Simulation summary

Crystal, Case, Method, Remark, Vertical level above valence band of diamond (charge +1 to 0) [eV], Relaxation energy after the vertical transition (charge +1 to 0) [eV], Mass-weighted displacement ΔQ between the charge states (+1/0) [amu^½ Å]
unsaturated three-coordinated C with three C back-bonds close to the interface of SiO2 on diamond(111), 0.9 Å into the diamond from interface 1, HSE06 hybrid DFT, one site in one model; one charge is only metastable; this method failed its lab check on Si and SiC, 0.41, 0.46, 0.6